Calculated properties

| formula | symmetry | system | theory | remark | result | observed |
|---|---|---|---|---|---|---|
| orthorhombic BaO3Ti | - | substitutional zirconium on the titanium site, with 25% zirconium | DFT-HSE06 | doubtful: the cells may differ in a second way, such as a distortion that only some of them made, so their differences needn't come from the stated change | computed largest gap near EF 4.237 eV; computed E_LUMO − E_HOMO 4.237 eV | undoped BaO3Ti (P4mm): band gap = 3.1 eV (single crystal) |
| Cu-In-Sn compound CuInSn2 | P4/mmm, No. 123 | - | PBEsol+SOC | - | density of states within about 0.4 eV of the Fermi energy 0.428 states/eV per atom | - |
| Ga6AlSb7 | Cm | neutral Ga vacancy (site 6 of 6), 42-atom cell | DFT (LDA) | doubtful: the moment doesn't fit the electron count, so bands are partly filled on this k-mesh | total spin magnetic moment of the cell 0.832 μB; maximum site-projected spin moment 0.156 μB | - |
| CsSnSb | P3m1 | Bi substituting for Sb, 1 in 9 | DFT (LDA) | doubtful: it includes the strain energy of another functional's geometry | substitution energy 0.12 eV | - |
| As4Ca5P4 | C2/m, No. 12 | neutral vacant calcium site (site 2 of 3), 26-site supercell | DFT-HSE06 | - | computed largest gap near EF 0.889 eV; total spin magnetic moment of the cell 2 μB; maximum site-projected spin moment 0.224 μB | - |
| Zr2Se3Te | - | sheet | DFT-r2SCAN | - | electron affinity χ 5.01 eV | - |
| Ag2AsBa2Sb | P-6m2, No. 187 | neutral vacant arsenic site, 24-atom simulation cell, with respect to the elemental phases | DFT (LDA) | - | defect formation energy 3.08 eV | - |
| TiAl | R-3m | (10-11) surface, 10.0 Å film | DFT-HSE06 | - | density of states within about 0.2 eV of the Fermi energy 0.620 states/eV per atom | - |
| Al8As7Cd2PS2 | Pm, No. 6 | - | DFT-PBEsol | - | direction-averaged hole mass mh (harmonic mean) 0.291 mₑ; median of the optical transition energies 4.420 eV; mixing enthalpy with respect to R3m CdAl4P4S and R3m CdAl4As4S 1.462 meV atom⁻¹ | - |
| Cu3Sn | Pm-3m | (111) surface, 6.6 Å film | DFT-r2SCAN | - | mean nearest-neighbour distance 2.618 Å; film thickness measured between the outermost atomic centers 4.958 Å; minimum nearest-neighbour distance 2.580 Å | - |
| Ag-Al compound Ag4Al3 | R3, No. 146 | neutral vacant silver site (site 1 of 2), 28-site supercell | DFT (LDA) | - | density of states within about 0.4 eV of the Fermi energy 0.318 states/eV per atom | - |
| scandium indium chromium sulfide (ScIn2CrS6) | R3, No. 146 | neutral chromium on the scandium site, 40-site supercell | DFT-HSE06 | - | computed largest gap near EF 1.815 eV; computed E_LUMO − E_HOMO 1.815 eV; total spin magnetic moment of the cell 15 μB; maximum site-projected spin moment 3.043 μB | - |
| Zr-Nb-Ga compound ZrNbGa | I4/mmm, No. 139 | substitutional cadmium on the gallium site, 1/10 substitution | DFT-r2SCAN | - | density of states within about 0.4 eV of the Fermi energy 0.761 states/eV per atom | - |
| Sr2SnI6 | R-3m | Bi substituting for Sn, 1 in 4 | r2SCAN+D3(BJ)-ATM | - | substitution energy 1.24 eV | - |
| copper aluminum selenide (CuAlSe2) | P42/m, No. 84 | - | DFT-PBEsol | - | E_form -0.47 eV/atom | - |
| Pb4SSeTe2 | C2/m, No. 12 | - | DFT-r2SCAN | - | computed bandgap 0.89 eV | - |